Relaxed structures from a DFT study of In on Ge's site next to Sb on Ge's site in Ge (Fd-3m)

They can include metastable forms and reference structures, such as a clean host or a free molecule. Learned potentials proposed many of the starting structures, and made any amorphous part.

A periodic cell (Ge254InSb), relaxed in HSE06:
256
Lattice="-11.372 11.372 11.372 11.372 -11.372 11.372 11.372 11.372 -11.372" pbc="T T T"
Ge 8.527 8.541 -8.516
Ge 7.108 7.106 -7.103
Ge 12.795 7.136 -7.076
Ge 9.954 9.958 -7.097
Ge 7.121 12.794 -7.119
Ge 14.22 5.688 -5.681
Ge 5.686 8.528 -5.684
Ge 11.373 8.547 -5.665
Ge 8.53 11.376 -5.683
Ge 5.707 14.213 -5.704
Ge 7.107 4.263 -4.263
Ge 12.795 4.265 -4.265
Ge 4.266 7.102 -4.265
Ge 9.952 7.107 -4.263
Ge 7.112 9.949 -4.265
Ge 4.296 12.791 -4.293
Ge 2.883 14.192 -2.868
Ge 2.836 2.844 -2.835
Ge 8.531 2.843 -2.844
Ge 14.215 2.844 -2.844
Ge 5.689 5.683 -2.842
Ge 11.372 5.684 -2.844
Ge 2.848 8.524 -2.845
Ge 8.531 8.526 -2.842
Ge 14.211 8.526 -2.841
Ge 5.69 11.366 -2.845
Ge 5.686 17.055 -2.84
Ge 1.509 12.705 -1.509
Ge 1.419 1.422 -1.417
Ge 7.11 1.425 -1.421
Ge 12.788 1.426 -1.424
Ge 18.478 1.423 -1.422
Ge 4.264 4.265 -1.421
Ge 9.954 4.261 -1.423
Ge 15.636 4.264 -1.422
Ge 1.423 7.108 -1.422
Ge 7.121 7.093 -1.422
Ge 12.79 7.104 -1.421
Ge 4.298 9.917 -1.42
Ge 9.949 9.951 -1.421
Ge 7.106 12.792 -1.422
Ge 4.265 15.633 -1.418
Ge 1.452 18.501 -1.402
Ge 2.843 0.001 0
Ge 8.537 0.007 -0.001
Ge 14.203 0.011 0.001
Ge 19.899 0.004 0.001
Ge -0.001 2.844 0
Ge 5.685 2.843 -0.001
Ge 11.371 2.843 -0.001
Ge 17.057 2.844 0
Ge 2.843 5.687 0
Ge 8.537 5.677 -0.001
Ge 14.208 5.678 -0.001
Ge 0.002 8.528 0.003
Ge 5.708 8.506 -0.001
Ge 11.372 8.529 -0.001
Ge 2.879 11.335 -0.023
Ge 8.528 11.372 0
Ge 5.687 14.212 0.003
Ge 2.883 17.083 0.022
Ge 0 19.911 0
In 0.121 14.094 0.122
Ge 1.426 -1.42 1.427
Ge 7.121 -1.41 1.421
Ge 12.792 -1.421 1.421
Ge 18.478 -1.417 1.423
Ge -1.418 1.422 1.419
Ge 4.264 1.422 1.42
Ge 9.954 1.424 1.421
Ge 15.636 1.423 1.421
Ge 1.416 4.267 1.417
Ge 7.106 4.265 1.42
Ge 12.791 4.26 1.421
Ge -1.422 7.108 1.423
Ge 4.263 7.109 1.42
Ge 9.95 7.108 1.42
Ge 15.624 7.093 1.421
Ge 1.418 9.96 1.419
Ge 7.105 9.951 1.42
Ge 4.255 12.797 1.418
Ge -1.51 12.705 1.51
Ge 1.51 15.725 1.511
Ge -1.402 18.501 1.453
Ge 2.848 -2.841 2.848
Ge 14.212 -2.844 2.843
Ge 0 0 2.844
Ge 5.686 0 2.84
Ge 11.372 -0.001 2.842
Ge 17.058 0.002 2.843
Ge -2.835 2.844 2.836
Ge 2.832 2.842 2.832
Ge 8.527 2.842 2.839
Ge 14.215 2.843 2.842
Ge -0.001 5.687 2.843
Ge 5.682 5.686 2.839
Ge 11.373 5.688 2.839
Ge -2.845 8.524 2.849
Ge 2.838 8.534 2.839
Ge 8.529 8.533 2.839
Ge 5.681 11.376 2.839
Ge -0.023 11.335 2.88
Ge -2.868 14.192 2.884
Ge 2.879 14.238 2.88
Ge 0.022 17.083 2.884
Ge 4.245 4.267 4.246
Ge 9.948 9.969 4.246
Ge 7.112 -4.264 4.266
Ge 4.267 -1.418 4.267
Ge 9.954 -1.431 4.257
Ge 15.639 -1.424 4.261
Ge 1.42 1.422 4.264
Ge 7.106 1.42 4.26
Ge 12.798 1.416 4.262
Ge -1.421 4.265 4.264
Ge 9.95 4.264 4.256
Ge 15.646 4.261 4.257
Ge -4.265 7.102 4.266
Ge 1.42 7.109 4.264
Ge 7.102 7.112 4.257
Ge 12.794 7.108 4.26
Ge -1.421 9.917 4.298
Ge 4.261 9.954 4.261
Ge -4.294 12.791 4.296
Ge 1.418 12.796 4.255
Ge 7.105 12.795 4.264
Ge -1.419 15.633 4.265
Ge 4.298 15.635 4.298
Ge 8.531 -5.686 5.689
Ge 14.21 -5.688 5.689
Ge 11.373 -2.864 5.668
Ge 5.686 -2.845 5.687
Ge 2.84 0 5.687
Ge 8.526 -0.013 5.673
Ge 14.22 -0.005 5.684
Ge -0.002 2.843 5.686
Ge 5.655 2.838 5.655
Ge 11.372 2.843 5.676
Ge -2.843 5.683 5.689
Ge 2.838 5.686 5.682
Ge 8.527 5.688 5.671
Ge 14.228 5.688 5.673
Ge -5.685 8.528 5.687
Ge -0.001 8.506 5.709
Ge 5.682 8.532 5.683
Ge 11.376 8.56 5.655
Ge -2.846 11.366 5.691
Ge 2.838 11.376 5.681
Ge 8.529 11.377 5.682
Ge -5.705 14.213 5.707
Ge 0.002 14.212 5.687
Ge 5.708 14.216 5.709
Ge -2.84 17.055 5.686
Ge 7.121 -7.107 7.122
Ge 12.79 -7.108 7.111
Ge 4.266 -4.264 7.112
Ge 9.951 -4.266 7.108
Ge 12.795 -1.453 7.079
Ge 1.421 -1.41 7.122
Ge 7.108 -1.426 7.109
Ge -1.422 1.425 7.111
Ge 4.259 1.42 7.107
Ge 9.97 1.39 7.086
Ge 12.824 4.245 7.086
Ge -4.264 4.263 7.108
Ge 1.419 4.265 7.107
Ge 7.057 4.277 7.058
Ge -7.104 7.106 7.109
Ge -1.422 7.093 7.122
Ge 4.257 7.112 7.103
Ge 9.938 7.157 7.058
Ge -4.265 9.949 7.112
Ge 1.42 9.951 7.106
Ge 7.102 9.958 7.103
Ge -7.12 12.794 7.122
Ge -1.423 12.792 7.107
Ge 4.263 12.795 7.106
Ge 8.416 2.763 8.416
Ge 11.451 5.799 8.416
Ge 8.537 -8.528 8.538
Ge 5.689 -5.686 8.532
Ge 11.372 -5.685 8.531
Ge 8.532 -2.843 8.532
Ge -0.002 0.007 8.537
Ge 5.673 -0.013 8.527
Ge 11.394 -0.041 8.504
Ge -2.845 2.843 8.531
Ge 2.839 2.842 8.527
Ge -0.001 5.677 8.538
Ge 5.671 5.688 8.527
Ge -8.516 8.541 8.527
Ge -2.843 8.526 8.532
Ge 2.838 8.533 8.529
Ge 8.527 8.544 8.527
Ge -5.684 11.376 8.531
Ge -0.001 11.372 8.528
Ge 5.682 11.376 8.529
Sb 9.899 4.316 9.9
Ge 7.057 7.158 9.938
Ge -1.421 9.951 9.95
Ge 4.245 9.969 9.949
Ge 9.954 -7.106 9.955
Ge 7.107 -4.266 9.952
Ge 4.256 -1.431 9.954
Ge 9.953 -1.422 9.954
Ge 1.42 1.424 9.955
Ge 7.086 1.39 9.97
Ge -1.424 4.261 9.955
Ge 4.255 4.264 9.951
Ge -4.264 7.107 9.952
Ge 1.419 7.108 9.95
Ge -7.098 9.958 9.954
Ge 9.95 9.959 9.951
Ge 8.531 -5.685 11.372
Ge 5.667 -2.864 11.374
Ge 2.842 -0.001 11.372
Ge 8.504 -0.041 11.395
Ge -0.001 2.843 11.372
Ge 5.675 2.843 11.372
Ge -2.845 5.684 11.373
Ge 2.839 5.688 11.373
Ge -5.665 8.547 11.374
Ge -0.002 8.529 11.372
Ge 5.655 8.56 11.377
Ge 8.415 5.8 11.452
Ge 7.11 -7.108 12.79
Ge 7.079 -1.453 12.796
Ge 1.42 -1.421 12.792
Ge -1.425 1.426 12.789
Ge 4.262 1.416 12.799
Ge 7.086 4.245 12.825
Ge -4.266 4.265 12.795
Ge 1.42 4.26 12.791
Ge -7.077 7.136 12.795
Ge -1.422 7.104 12.791
Ge 4.259 7.108 12.795
Ge 5.689 -5.688 14.211
Ge 2.843 -2.844 14.212
Ge 0.001 0.011 14.204
Ge 5.684 -0.005 14.22
Ge -2.844 2.844 14.215
Ge 2.842 2.843 14.216
Ge -5.682 5.688 14.221
Ge -0.002 5.678 14.208
Ge 5.673 5.688 14.228
Ge -2.842 8.526 14.211
Ge 4.261 -1.424 15.639
Ge 1.42 1.423 15.636
Ge -1.423 4.264 15.636
Ge 4.256 4.261 15.647
Ge 1.421 7.093 15.625
Ge 2.842 0.003 17.059
Ge 0 2.844 17.058
Ge 1.422 -1.417 18.479
Ge -1.422 1.423 18.479
Ge 0.001 0.004 19.899

A periodic cell (Ge254InSb), relaxed in r2SCAN:
256
Lattice="-11.352 11.352 11.352 11.352 -11.352 11.352 11.352 11.352 -11.352" pbc="T T T"
Ge 8.511 8.528 -8.5
Ge 7.095 7.094 -7.09
Ge 12.772 7.124 -7.063
Ge 9.936 9.942 -7.084
Ge 7.109 12.772 -7.107
Ge 14.195 5.678 -5.671
Ge 5.676 8.514 -5.674
Ge 11.353 8.533 -5.654
Ge 8.515 11.357 -5.673
Ge 5.697 14.189 -5.695
Ge 7.094 4.256 -4.256
Ge 12.772 4.258 -4.258
Ge 4.258 7.09 -4.257
Ge 9.934 7.095 -4.256
Ge 7.099 9.931 -4.257
Ge 4.288 12.769 -4.286
Ge 2.878 14.168 -2.863
Ge 2.83 2.84 -2.83
Ge 8.515 2.838 -2.839
Ge 14.19 2.839 -2.839
Ge 5.678 5.673 -2.837
Ge 11.352 5.674 -2.839
Ge 2.843 8.509 -2.84
Ge 8.516 8.511 -2.837
Ge 14.185 8.511 -2.836
Ge 5.68 11.347 -2.84
Ge 5.676 17.025 -2.835
Ge 1.508 12.681 -1.508
Ge 1.416 1.42 -1.414
Ge 7.098 1.423 -1.419
Ge 12.765 1.424 -1.422
Ge 18.446 1.421 -1.419
Ge 4.256 4.258 -1.418
Ge 9.936 4.253 -1.421
Ge 15.608 4.256 -1.42
Ge 1.42 7.096 -1.419
Ge 7.109 7.081 -1.419
Ge 12.767 7.092 -1.419
Ge 4.29 9.899 -1.418
Ge 9.932 9.933 -1.418
Ge 7.093 12.769 -1.419
Ge 4.257 15.606 -1.416
Ge 1.45 18.47 -1.4
Ge 2.838 0.001 0
Ge 8.521 0.007 -0.001
Ge 14.178 0.012 0.001
Ge 19.863 0.004 0.001
Ge -0.001 2.839 0
Ge 5.675 2.838 -0.001
Ge 11.351 2.838 -0.001
Ge 17.027 2.839 0
Ge 2.838 5.677 0
Ge 8.522 5.667 -0.001
Ge 14.182 5.668 -0.001
Ge 0.002 8.513 0.003
Ge 5.698 8.491 -0.001
Ge 11.351 8.514 -0.001
Ge 2.875 11.315 -0.023
Ge 8.512 11.352 0
Ge 5.676 14.187 0.003
Ge 2.878 17.053 0.023
Ge -0.001 19.876 0
In 0.125 14.064 0.126
Ge 1.424 -1.417 1.424
Ge 7.109 -1.407 1.419
Ge 12.769 -1.419 1.418
Ge 18.445 -1.414 1.42
Ge -1.415 1.42 1.417
Ge 4.256 1.42 1.418
Ge 9.937 1.422 1.418
Ge 15.608 1.42 1.418
Ge 1.413 4.26 1.414
Ge 7.094 4.257 1.417
Ge 12.768 4.253 1.418
Ge -1.42 7.096 1.421
Ge 4.255 7.097 1.418
Ge 9.932 7.096 1.417
Ge 15.596 7.081 1.419
Ge 1.415 9.943 1.416
Ge 7.092 9.934 1.418
Ge 4.247 12.774 1.416
Ge -1.509 12.681 1.509
Ge 1.508 15.698 1.509
Ge -1.401 18.47 1.451
Ge 2.842 -2.836 2.843
Ge 14.186 -2.838 2.838
Ge -0.001 0.001 2.839
Ge 5.676 0 2.835
Ge 11.351 -0.001 2.837
Ge 17.028 0.003 2.838
Ge -2.831 2.84 2.831
Ge 2.826 2.837 2.827
Ge 8.511 2.837 2.834
Ge 14.19 2.838 2.837
Ge -0.001 5.677 2.838
Ge 5.672 5.676 2.834
Ge 11.353 5.678 2.834
Ge -2.841 8.509 2.844
Ge 2.833 8.519 2.834
Ge 8.513 8.518 2.834
Ge 5.67 11.357 2.834
Ge -0.024 11.315 2.875
Ge -2.864 14.168 2.879
Ge 2.875 14.213 2.875
Ge 0.022 17.053 2.879
Ge 9.936 -1.429 4.249
Ge 4.237 4.259 4.238
Ge 9.932 4.257 4.248
Ge 15.619 4.254 4.248
Ge 9.93 9.953 4.238
Ge 1.415 12.774 4.248
Ge 7.099 -4.257 4.259
Ge 4.259 -1.416 4.259
Ge 15.611 -1.421 4.254
Ge 1.417 1.42 4.257
Ge 7.093 1.418 4.252
Ge 12.775 1.414 4.255
Ge -1.419 4.258 4.257
Ge -4.258 7.09 4.259
Ge 1.417 7.097 4.256
Ge 7.089 7.1 4.25
Ge 12.772 7.096 4.252
Ge -1.419 9.899 4.291
Ge 4.253 9.937 4.254
Ge -4.287 12.769 4.289
Ge 7.092 12.772 4.256
Ge -1.417 15.606 4.258
Ge 4.29 15.608 4.291
Ge 5.643 2.833 5.644
Ge 11.356 8.546 5.644
Ge 8.516 -5.676 5.679
Ge 14.185 -5.678 5.679
Ge 11.353 -2.859 5.657
Ge 5.676 -2.84 5.677
Ge 2.835 0 5.677
Ge 8.511 -0.014 5.663
Ge 14.194 -0.005 5.675
Ge -0.002 2.838 5.676
Ge 11.351 2.838 5.666
Ge -2.838 5.673 5.679
Ge 2.833 5.676 5.672
Ge 8.512 5.678 5.661
Ge 14.204 5.678 5.663
Ge -5.675 8.514 5.677
Ge -0.002 8.491 5.699
Ge 5.672 8.517 5.673
Ge -2.841 11.347 5.681
Ge 2.833 11.357 5.671
Ge 8.513 11.357 5.672
Ge -5.696 14.189 5.698
Ge 0.002 14.187 5.677
Ge 5.698 14.191 5.699
Ge -2.836 17.025 5.676
Ge 7.043 4.269 7.044
Ge 9.921 7.146 7.044
Ge 7.109 -7.095 7.11
Ge 12.767 -7.095 7.099
Ge 4.258 -4.257 7.1
Ge 9.934 -4.258 7.095
Ge 12.772 -1.451 7.066
Ge 1.418 -1.407 7.109
Ge 7.095 -1.424 7.096
Ge -1.419 1.423 7.099
Ge 4.251 1.418 7.094
Ge 9.951 1.387 7.072
Ge 12.802 4.238 7.072
Ge -4.256 4.256 7.095
Ge 1.416 4.257 7.095
Ge -7.091 7.094 7.096
Ge -1.42 7.081 7.11
Ge 4.249 7.1 7.09
Ge -4.258 9.931 7.1
Ge 1.417 9.934 7.093
Ge 7.089 9.94 7.09
Ge -7.108 12.772 7.109
Ge -1.42 12.769 7.094
Ge 4.255 12.772 7.093
Ge 8.397 2.756 8.398
Ge 11.434 5.792 8.398
Ge 8.522 -8.513 8.523
Ge 5.678 -5.676 8.517
Ge 11.351 -5.675 8.516
Ge 8.516 -2.838 8.517
Ge -0.002 0.007 8.522
Ge 5.662 -0.014 8.512
Ge 11.374 -0.04 8.489
Ge -2.84 2.838 8.516
Ge 2.833 2.837 8.512
Ge -0.002 5.667 8.523
Ge 5.661 5.678 8.513
Ge -8.5 8.528 8.512
Ge -2.838 8.511 8.517
Ge 2.833 8.518 8.514
Ge 8.512 8.529 8.513
Ge -5.673 11.357 8.516
Ge -0.001 11.352 8.513
Ge 5.672 11.357 8.514
Ge 9.936 -7.093 9.937
Ge 7.094 -4.258 9.934
Ge 4.248 -1.429 9.937
Ge 9.935 -1.42 9.936
Ge 1.417 1.422 9.938
Ge -1.421 4.253 9.937
Ge 4.247 4.257 9.933
Sb 9.883 4.307 9.884
Ge -4.256 7.095 9.934
Ge 1.416 7.096 9.933
Ge 7.043 7.146 9.921
Ge -7.085 9.942 9.937
Ge -1.419 9.933 9.932
Ge 9.932 9.942 9.933
Ge 4.237 9.953 9.931
Ge 7.072 1.387 9.952
Ge 8.515 -5.675 11.352
Ge 5.656 -2.859 11.354
Ge 2.837 -0.001 11.352
Ge 8.488 -0.04 11.375
Ge -0.002 2.838 11.352
Ge 5.665 2.838 11.352
Ge -2.84 5.674 11.352
Ge 2.833 5.678 11.353
Ge 8.397 5.792 11.435
Ge -5.655 8.533 11.354
Ge -0.002 8.514 11.352
Ge 5.643 8.546 11.357
Ge 7.098 -7.095 12.768
Ge 7.065 -1.451 12.773
Ge 1.417 -1.419 12.77
Ge -1.422 1.424 12.766
Ge 4.254 1.414 12.776
Ge 7.072 4.238 12.803
Ge -4.259 4.258 12.773
Ge 1.417 4.253 12.769
Ge -7.064 7.124 12.773
Ge -1.419 7.092 12.768
Ge 4.251 7.096 12.772
Ge 5.679 -5.678 14.185
Ge 2.837 -2.838 14.187
Ge 0 0.012 14.179
Ge 5.674 -0.005 14.195
Ge -2.84 2.839 14.19
Ge 2.837 2.838 14.191
Ge -5.672 5.678 14.196
Ge -0.002 5.668 14.183
Ge 5.662 5.678 14.204
Ge -2.837 8.511 14.185
Ge 4.253 -1.421 15.611
Ge 1.417 1.42 15.609
Ge -1.42 4.256 15.609
Ge 4.248 4.254 15.62
Ge 1.418 7.081 15.597
Ge 2.837 0.003 17.029
Ge -0.001 2.839 17.028
Ge 1.42 -1.414 18.446
Ge -1.42 1.421 18.447
Ge 0.001 0.004 19.864
